Compound	Symmetry	System	Theory	Result
orthorhombic S2SeTeZn4	Ama2	-	PET-OMAD-S (machine-learned potential)	shear modulus (VRH average) 27.84 GPa; modulus of elasticity (Hill average) 72.81 GPa; max. Γ phonon freq. (computed cell) 311.6 1/cm; ΔE relative to the I-42m configuration 11.02 meV/atom; Poisson's ratio (Hill) 0.308; isotropic aggregate V_P 4.476 km/s
tetragonal Fe5Mn2Ni	P4mm	-	MEAM (force field)	shear modulus (VRH average) 65.94 GPa; modulus of elasticity (Hill average) 174.0 GPa; stiffness matrix element C11 196.7 GPa; stiffness matrix element C12 147.5 GPa; stiffness matrix element C13 133.6 GPa; stiffness matrix element C33 223.5 GPa
rock-salt scandium phosphide	-	-	BLYP	shear modulus (VRH average) 59.92 GPa; modulus of elasticity (Hill average) 146.3 GPa; stiffness matrix element C11 185.0 GPa; stiffness matrix element C12 38.73 GPa; stiffness matrix element C44 52.44 GPa; Poisson's ratio (Hill) 0.221
B4As3N	P-43m	-	DFT-PBEsol	shear modulus (VRH average) 148.1 GPa; modulus of elasticity (Hill average) 344.1 GPa; stiffness matrix element C11 329.4 GPa; stiffness matrix element C12 89.46 GPa; stiffness matrix element C44 170.5 GPa; Poisson's ratio (Hill) 0.162
rhombohedral Ru4Ta3Zn	R-3m	at the lattice parameters of V3Ru4Zn	PET-OMat-S (machine-learned potential)	shear modulus (VRH average) 137.0 GPa; modulus of elasticity (Hill average) 369.9 GPa; stiffness matrix element C11 622.0 GPa; stiffness matrix element C12 314.7 GPa; stiffness matrix element C13 293.1 GPa; stiffness matrix element C33 654.3 GPa
orthorhombic Co3Cu5	Pmm2	-	EAM (force field)	shear modulus (VRH average) 53.71 GPa; modulus of elasticity (Hill average) 142.5 GPa; Poisson's ratio (Hill) 0.327; isotropic aggregate V_P 4.868 km/s; transverse wave speed c_T in a polycrystalline solid 2.469 km/s; Debye temperature from elastic constants 363.5 K
tetragonal CsNa2NbSe4	I-42m	-	PET-MAD-S 1.6+D3(BJ) (machine-learned potential)	shear modulus (VRH average) 5.11 GPa; modulus of elasticity (Hill average) 14.17 GPa; stiffness matrix element C11 40.25 GPa; stiffness matrix element C12 18.56 GPa; stiffness matrix element C13 11.29 GPa; stiffness matrix element C33 29.04 GPa
tetragonal Al2Ba2O5	P4/mmm	under an applied pressure of 20 GPa	DFT-PBEsol	shear modulus (VRH average) 107.1 GPa; modulus of elasticity (Hill average) 276.7 GPa; stiffness matrix element C11 325.9 GPa; stiffness matrix element C12 226.2 GPa; stiffness matrix element C13 136.0 GPa
tetragonal Cl4Cs2I2Ta	I4/mmm	-	PET-MAD-S 1.6 (machine-learned potential)	shear modulus (VRH average) 6.80 GPa; modulus of elasticity (Hill average) 16.99 GPa; stiffness matrix element C11 22.49 GPa; stiffness matrix element C12 5.90 GPa; stiffness matrix element C13 7.96 GPa; stiffness matrix element C33 14.27 GPa
cubic GeLa3N	Pm-3m	-	PET-OMat-S (machine-learned potential)	shear modulus (VRH average) 40.64 GPa; modulus of elasticity (Hill average) 102.4 GPa; stiffness matrix element C11 148.9 GPa; stiffness matrix element C12 32.26 GPa; stiffness matrix element C44 31.80 GPa; Poisson's ratio (Hill) 0.260
orthorhombic In2Rh	Fmmm	-	PET-OMat-S (machine-learned potential)	shear modulus (VRH average) 34.87 GPa; modulus of elasticity (Hill average) 92.37 GPa; ΔE (vs. Fm-3m phase) -17.05 meV/atom; Poisson's ratio (Hill) 0.324; isotropic aggregate V_P 3.994 km/s; transverse wave speed c_T in a polycrystalline solid 2.036 km/s
monoclinic Co2Ni3Pd4	C2/m	-	PET-OMat-S (machine-learned potential)	shear modulus (VRH average) 56.34 GPa; modulus of elasticity (Hill average) 152.6 GPa; Poisson's ratio (Hill) 0.354; isotropic aggregate V_P 4.940 km/s; transverse wave speed c_T in a polycrystalline solid 2.349 km/s; Debye temperature from elastic constants 334.6 K
orthorhombic Cd3HgS3Se	Ima2	-	MACE-MPA-0 (machine-learned potential)	shear modulus (VRH average) 13.87 GPa; modulus of elasticity (Hill average) 37.89 GPa; max. Γ phonon freq. (computed cell) 270.3 1/cm; ΔE relative to the Amm2 configuration 1.522 meV/atom; Poisson's ratio (Hill) 0.366; isotropic aggregate V_P 3.487 km/s
monoclinic Cu2HgS2Te2Zr	C2	-	PET-OMat-S (machine-learned potential)	shear modulus (VRH average) 13.83 GPa; modulus of elasticity (Hill average) 38.13 GPa; Poisson's ratio (Hill) 0.378; isotropic aggregate V_P 3.455 km/s; transverse wave speed c_T in a polycrystalline solid 1.528 km/s; Debye temperature from elastic constants 173.6 K
TiNiAl4	P-1	-	MEAM (force field)	shear modulus (VRH average) 43.49 GPa; modulus of elasticity (Hill average) 116.1 GPa; max. Γ phonon freq. (computed cell) 420.9 1/cm; ΔE relative to the F222 configuration -80.49 meV/atom; Poisson's ratio (Hill) 0.334; isotropic aggregate V_P 6.710 km/s
rhombohedral GeS4SeSn4	R3m	-	PET-OMat-S (machine-learned potential)	shear modulus (VRH average) 18.29 GPa; modulus of elasticity (Hill average) 46.86 GPa; stiffness matrix element C11 74.77 GPa; stiffness matrix element C12 22.74 GPa; stiffness matrix element C13 27.85 GPa; stiffness matrix element C33 35.22 GPa
tetragonal CoNi5Pt4	P4/mmm	-	DFT-PBEsol	shear modulus (VRH average) 104.7 GPa; modulus of elasticity (Hill average) 275.5 GPa; stiffness matrix element C11 415.9 GPa; stiffness matrix element C12 154.2 GPa; stiffness matrix element C13 201.5 GPa; stiffness matrix element C33 302.4 GPa
monoclinic Al2S4Te	C2/m	at the lattice parameters of In2TeS4	PET-OMat-S+D3(BJ) (machine-learned potential)	shear modulus (VRH average) 10.35 GPa; modulus of elasticity (Hill average) 21.03 GPa; Poisson's ratio (Hill) 0.016
Ta3VRh2	Fmm2	-	PET-OMat-S (machine-learned potential)	shear modulus (VRH average) 45.23 GPa; modulus of elasticity (Hill average) 126.5 GPa; Poisson's ratio (Hill) 0.398; isotropic aggregate V_P 4.484 km/s; transverse wave speed c_T in a polycrystalline solid 1.845 km/s; Debye temperature from elastic constants 243.4 K
monoclinic Mn2Ni7Pt2	C2/m	-	PET-OMat-S (machine-learned potential)	shear modulus (VRH average) 72.28 GPa; modulus of elasticity (Hill average) 190.7 GPa; Poisson's ratio (Hill) 0.319; isotropic aggregate V_P 4.911 km/s; transverse wave speed c_T in a polycrystalline solid 2.532 km/s; Debye temperature from elastic constants 366.7 K
tetragonal FeMn2NPd	P4/mmm	-	MACE-MPA-0 (machine-learned potential)	shear modulus (VRH average) 74.81 GPa; modulus of elasticity (Hill average) 191.1 GPa; stiffness matrix element C11 209.2 GPa; stiffness matrix element C12 69.12 GPa; stiffness matrix element C13 118.9 GPa; stiffness matrix element C33 305.5 GPa
monoclinic CsO8Sb2Ta	C2/m	-	SevenNet-l3i5+D3(BJ) (machine-learned potential)	shear modulus (VRH average) 9.92 GPa; modulus of elasticity (Hill average) 25.58 GPa; Poisson's ratio (Hill) 0.290; isotropic aggregate V_P 2.638 km/s; transverse wave speed c_T in a polycrystalline solid 1.435 km/s; Debye temperature from elastic constants 176.5 K
monoclinic LaNa2ScTe4	P2/m	at the lattice parameters of Na2YScTe4	PET-OMat-S (machine-learned potential)	shear modulus (VRH average) 18.16 GPa; modulus of elasticity (Hill average) 46.67 GPa; Poisson's ratio (Hill) 0.285; isotropic aggregate V_P 3.479 km/s; transverse wave speed c_T in a polycrystalline solid 1.908 km/s; Debye temperature from elastic constants 202.1 K
monoclinic Bi4O9Sc2	C2/m	-	MACE-MPA-0 (machine-learned potential)	shear modulus (VRH average) 13.99 GPa; modulus of elasticity (Hill average) 39.09 GPa; Poisson's ratio (Hill) 0.398; isotropic aggregate V_P 3.410 km/s; transverse wave speed c_T in a polycrystalline solid 1.406 km/s; Debye temperature from elastic constants 185.2 K